hybrid DFT (HSE06) predicts that the V 2p3/2 level in thiospinel CuS$_4$V$_2$ has a Fermi-referenced E$_B$ of 510.44 eV.